{"compound": "near-interfacial V_O defect with one S atom added, a-Al2O3 on a-InGaZnO4", "system": "2.4 Å deep in a-InGaZnO4, measured from interface 1", "method": "TASK", "remark": "one site in one model; a metastable level in HSE06; the glass itself may hold the carrier; includes a wider rearrangement of the stack; the same calculation in HSE06 missed its lab check", "(+4/+3) charge transition level above the a-InGaZnO4 VBM [eV]": 1.91, "(+2/+1) charge transition level above the a-InGaZnO4 VBM [eV]": 1.65}
{"compound": "H interstitial in 3:1:2 (In:Ga:Zn) amorphous In-Ga-Zn oxide", "system": "N = 168 atoms, sample 4", "method": "r2SCAN + transition-state theory", "remark": "a learned potential made the glass; the activation energy is too high, to judge by measurements", "log₁₀ Dq (cm² s⁻¹), q = +1, at 100 °C": -16.4, "log₁₀ Dq (cm² s⁻¹), q = +1, at 200 °C": -13.2, "log₁₀ Dq (cm² s⁻¹), q = +1, at 300 °C": -11.2, "log₁₀ Dq (cm² s⁻¹), q = +1, at 400 °C": -9.8}
{"compound": "rock salt AlN with Ca on 16.7% of the cation sites and Zr on 16.7% of the cation sites", "system": "stress-free, one quasi-random Al32Ca8Zr8N48 cell", "method": "r²SCAN", "remark": "not checked against measurements", "lattice parameter a [angstrom]": 4.372}
{"compound": "gas-phase reaction Hf(CH3)2Cp2 + cyclo[OSiH2OSiH2OSiH2] → Hf(OSiH2OSiH2OSiH2(cyclo[CHCHCHCHCH]))(CH3)2Cp", "system": "second reactant: a molecular model of a siloxane ring of three Si; surface modeled: silica", "method": "ωB97X-D3(BJ)", "remark": "another of the model's groups binds in the highest saddle, which may lie too low", "entropy change from separated reactants to the transition state on the singlet potential energy surface at 298 K and 1 bar [J/(mol K)]": -198.9, "zero-point energy correction to the activation enthalpy from separated reactants (singlet pathway) [kJ/mol]": 3.7}
{"compound": "amorphous InGaZnO4 with a low mass density of 5.24 g cm⁻³", "system": "O atom (bonded to 1 Ga and 2 Zn; 3.04 Å from the defect) at interstitial H (charge -1; as H on metal; nearest metals Zn at 1.6 Å, Zn at 1.7 Å, Ga at 3.0 Å, In at 3.1 Å and Zn at 3.1 Å)", "method": "r²SCAN", "remark": "not checked against measurements; a learned potential made the glass; usually not the lowest form at this charge; includes a lasting rearrangement of the glass; without the cell's charged background, about 0.2 eV higher per unit of positive charge; with the core hole its sign may differ", "O 1s XPS binding energy shift (initial-state approximation) referenced to the mean of all O sites in the defect-free film [eV]": -0.40, "initial-state O 1s core-level binding energy shift relative to the same atom in the defect-free structure [eV]": -0.04}
{"compound": "ABC-type thermal ALD process (A = RhF6, B = SiCl4, C = H2) for RhSi on Si-terminated RhSi(011) in the MnP structure (lattice constants b < a < c)", "system": "doses: 10 Pa for 2 s then 100 Pa for 10 s then 100 Pa for 10 s, with 5 s purges", "method": "a mean-field microkinetic model on RPBE//rev-vdW-DF2 (worse than guessing on published processes)", "remark": "this model missed its lab check; saturation is unsure, as dense layers rebuild the surface; etching; that may be false, as this functional puts deposition too far uphill; etching may be this functional's error", "net Rh growth per cycle at 300 °C [atoms/nm²]": -0.94, "net Si growth per cycle at 300 °C [atoms/nm²]": -0.94}
{"compound": "transition state in the aqueous cleavage of the Si-N bond of Si(OH)-NH at a corner of the cage Si4(NH)6, whose other corners bear H (a cluster model of silicon nitride) by water", "system": "3 further explicit waters, in pure water, direct path with no adduct; at this point: Si-O forms and Si-N breaks", "method": "B3LYP-D4/C-PCM", "length of the Si–N bond to the leaving group [angstrom]": 2.230, "unsigned wavenumber of the imaginary mode [cm^-1]": 80, "length of the forming Si–O bond [angstrom]": 1.967, "angle θ between the incipient bond and the bond to the leaving group (LG) [°]": 176}
{"compound": "gas-phase ion-pair formation e⁻ + AsCl2(SMe) → AsCl(SMe)⁺ + Cl⁻ + e⁻", "method": "PBE0-D3(BJ)//ωB97X-D3(BJ)", "remark": "not checked against measurements", "thermodynamic threshold (T = 0 K) [eV]": 7.28}
{"compound": "rutile titanium(IV) oxide", "space_group": "P42/mnm", "system": "substitutional gallium on the titanium site (Ga_Ti), charge 0, spin 1/2, about C1 symmetry, nucleus: O with 1 Ga at 2.04 Å and 2 Ti at 2.14 Å, with the most spin", "method": "HSE06", "oxygen-17 hyperfine interaction tensor eigenvalue closest to zero [MHz]": 78.3, "¹⁷O A-tensor eigenvalue of intermediate magnitude [MHz]": 79.2, "¹⁷O principal hyperfine coupling constant (largest in magnitude) [MHz]": -315, "core-polarisation term of the isotropic ¹⁷O HFCC [MHz]": 113}
{"compound": "the gas-phase dissociative ionization e⁻ + SiMe(OH)3 → Si(OH)3 + CH3⁺ + 2 e⁻", "method": "CCSD(T)//ωB97X-D3(BJ)", "remark": "not checked against measurements", "thermodynamic threshold (T = 0 K) [eV]": 13.96}
{"compound": "fcc Rh(111) / melt-quenched TiN (≈ 5 Å) / fcc Rh(111) trilayer", "system": "mean of 3 small samples, listed from the bottom up, close-packed rows parallel, the two leads aligned", "method": "r2SCAN + Landauer transport", "remark": "this method missed its lab check on sharp joins of pure metals; a learned potential made the glass; the film has reacted with the leads", "areal resistance [fΩ m²]": 3.38}
{"compound": "amorphous HfO2 with 6.7 OH per nm²", "system": "reaction O-H* + Ru(EtCp)2 → O-Ru(EtCp)* + EtCpH (Ru(EtCp)2 = bis(ethylcyclopentadienyl)ruthenium) at a full inhibitor layer of (dimethylamino)trimethylsilane (bound by SiMe3(NMe2) + H* → SiC3H9* + C2H7N; 2.5 per nm²), less one molecule per cell,, 1.19 nm² cell", "method": "ωB97M-V//r2SCAN+rVV10", "remark": "not checked against measurements; from a constrained structure, not a true saddle; one patch of a glass that a learned potential made", "apparent activation energy relative to the separated reactants [eV]": 1.53, "surface reaction barrier starting from the adsorbed state [eV]": 2.75, "ΔETS, inhibited minus uninhibited surface, each at its best site [eV]": 0.62}